Computed values

CaPtSe3 in P63/mmc / LDA (remark: doubtful: it includes the strain energy of another functional's geometry) / formation energy -0.7 eV/atom
trigonal Ni₂Ag₂In₅Bi in P3m1 / PBEsol / density of states within about 0.2 eV of the Fermi level 0.472 states/eV per atom
monoclinic Cu₂Ni₃Sn₂ in Cm, shear strain of +1.5% between the [100] and [010] directions / r2SCAN / density of states within about 0.2 eV of the Fermi level 0.613 states/eV per atom / energy relative to the unstrained cell 0.248 meV/atom / shear stress 0.360 GPa
monoclinic BiO₂ in C2/c, +3% isotropic strain within the (100) plane / PBEsol / hole mass (harmonic mean over directions) 1.844 m_e / mean in-plane stress, positive in tension 4.846 GPa
trigonal YHfTaO₆ in P3̄1c / PBEsol / mean electron effective mass 1.07 m_e
ScPS4 in P-1, -2.25% biaxial strain in the (001) plane / MN15 / theoretical band gap 4.5 eV
Nb2MoO8 in Cmm2, at 7.5 GPa / GLLB-SC / theoretical smallest direct gap 3.277 eV
SrCaRu2O6 in P4/mmm / mTASK / net magnetic moment 0.4 μB/atom
Cd3S2Te in Cm, +4.5% biaxial strain in the (001) plane / PET-OMat-S (machine-learned potential) / volume 31 Å³/atom
monoclinic LiNaBi₂Te₄ in P2/m / LDA (remark: doubtful: it includes the strain energy of another functional's geometry) / formation energy -0.5 eV/atom
tetragonal Ir₅Ag in P4/mmm / LDA / density of states within about 0.2 eV of the Fermi level 0.916 states/eV per atom
rhombohedral HgO in R3m, same cell size and shape as CdO / LDA / density of states within about 0.2 eV of the Fermi level 0.121 states/eV per atom
trigonal V₂Sn₂S₇Se in P3m1, at 1 GPa / v2-sregTM / theoretical band gap 0.0 eV
orthorhombic Au₇AgCuSn₃ in Imm2, uniaxial [010] strain of +1.2% / HISS / density of states within about 0.4 eV of the Fermi level 0.258 states/eV per atom
2H-SnS2 in P-3m1 / GW (G₀W₀@PBE) / theoretical band gap 2.3 eV; vs expt.: band gap = 2.2 eV (298 K, direct)
Co5Pt2Ni in R3m / r2SCAN / density of states within about 0.2 eV of the Fermi level 0.880 states/eV per atom / spin polarisation near the Fermi level -67.32 % / largest spin moment on one atom 2.034 μB
tetragonal tungsten bronze K₃Li₂Nb₅O₁₅ in P4/mbm, +3% isotropic strain within the (110) plane / PET-OMat-S+D3(BJ) (machine-learned potential) / volume 14 Å³/atom
rhombohedral CaNiF₆ in R3̄ / PBEsol / bulk modulus 25 GPa
rhombohedral Ca₂LaAg₂In₇ in R3̄m / SevenNet-0 (machine-learned potential) (remark: without LO-TO splitting) / highest zone-center phonon frequency 162 cm-1
cinnabar (HgS) in P3₂21, shear strain of +3% between the [11̄00] and [112̄0] directions / HSE06+D3 / mean distance to the nearest neighbour 2.365 Å / shortest distance from Hg to its first shell of neighbours 2.365 Å / longest distance from Hg to its first shell of neighbours 2.367 Å
hexagonal RbScS₂ in P6₃/mmc / r2SCAN / formation energy -2.0 eV/atom
tetragonal HfPdMn in I4mm / PBEsol+SOC / density of states within about 0.4 eV of the Fermi level 0.652 states/eV per atom / largest spin moment on one atom 3.139 μB / largest orbital moment on one atom, in size 0.028 μB
WMn2GaB4 in Pmmm / PET-OMat-S (machine-learned potential) (remark: without LO-TO splitting) / highest zone-center phonon frequency 871 cm-1
tetragonal Ru₅CoNi₂ in I4/mmm, at 8 GPa / LDA (VWN) / density of states within about 0.2 eV of the Fermi level 1.204 states/eV per atom / spin polarisation near the Fermi level -7.33 % / largest spin moment on one atom 1.018 μB